At the PBEsol level, a (0001) slab of Fe2Ga3 (space group P-3m1) (19.5 Å film) shows a density of states within about 0.2 eV of the Fermi level of 0.699 states/eV per atom, a spin polarisation near the Fermi level of -52.29 % and a largest spin moment on one atom of 2.077 μB.

At the optPBE-vdW level, a (100) slab of U2Co2Sn (space group P4/mbm) (7.2 Å film) shows a magnetic moment of 0.6 μB/atom.

According to HSE12+SOC, MgYAuAg (space group F-43m) has a density of states within about 0.2 eV of the Fermi level of 0.461 states/eV per atom and a mean Fermi velocity of 6.586 10⁵ m/s.

According to N12, Mo replacing Mn (Mo(Mn)) in TiMnCoSn (space group F-43m) (1 in 8) has a substitution energy of 1.2 eV.

At the MACE-MPA-0 (machine-learned potential) level, a (100) slab of perovskite SmRhO3 (8.6 Å film) shows a surface energy of 1.3 J/m2.

According to PBEsol, Zr replacing Hf (Zr(Hf)) (site 1 of 2) in MgHf4Se8 (space group R-3m) (1 in 8) has a density of states within about 0.4 eV of the Fermi level of 0.324 states/eV per atom.

At the r²SCAN level, the (101) surface of V4SiSb2 (space group I4/mcm) (4.2 Å film) shows a mean distance to the nearest neighbour of 2.433 Å, a distance between the film's outermost nuclei of 3.587 Å and a shortest distance between two atoms of 2.165 Å.

According to PET-OMat-S (machine-learned potential), Mg replacing Ti (Mg(Ti)) (site 1 of 2) in Ti3Sn (space group I4/mmm) (1 in 27) has a substitution energy of 0.5 eV.